[PBE+D3(BJ)] trigonal Hf3SeS5 (P31m), free-standing 2D crystal, 1 layer: cleavage energy = 0.39 J/m2